Simulation summary

cubic Mg3P2 (magnesium phosphide) (Ia-3); r2SCAN; bulk modulus K: 62 GPa
tetragonal Zn4Ge3Se10 (I-42d); r2SCAN+rVV10; bulk modulus K: 41 GPa
B2 RuV; PBEsol; bulk modulus K: 277 GPa
Pt3B8S14 (P-3); r2SCAN+rVV10; bulk modulus K: 49 GPa
rhombohedral Ag-Au-In compound Ag2Au3In (R32); r2SCAN; bulk modulus K: 120 GPa
rhombohedral MgSiTe3 (R-3); r2SCAN+rVV10; bulk modulus K: 24 GPa
orthorhombic rhodium silicide Rh5Si3 (Pbam); PBEsol; bulk modulus K: 228 GPa
rhombohedral As2Te2O9 (R-3c); r2SCAN; bulk modulus K: 120 GPa
Li2PdSi (P42/mmc); r2SCAN; bulk modulus K: 91 GPa
hexagonal Ge4Mo3N9 (P6_3/mmc); r2SCAN; bulk modulus K: 107 GPa
orthorhombic tantalum molybdenum boride Ta5Mo4B2 (Cmmm); r2SCAN; bulk modulus K: 258 GPa
orthorhombic Fe4As2O9 (Pbam); r2SCAN+U; bulk modulus K: 92 GPa
tetragonal lanthanum niobium tungsten oxide La4Nb4W5O27 (P4/mmm); r2SCAN; bulk modulus K: 214 GPa
monoclinic Ta2O9Se2 (C2/m); r2SCAN+D4; bulk modulus K: 97 GPa
rhombohedral vanadium technetium carbide VTc6C (R-3); r2SCAN; bulk modulus K: 301 GPa
cubic lithium silver antimonide Li2AgSb (F-43m); r2SCAN+rVV10; bulk modulus K: 53 GPa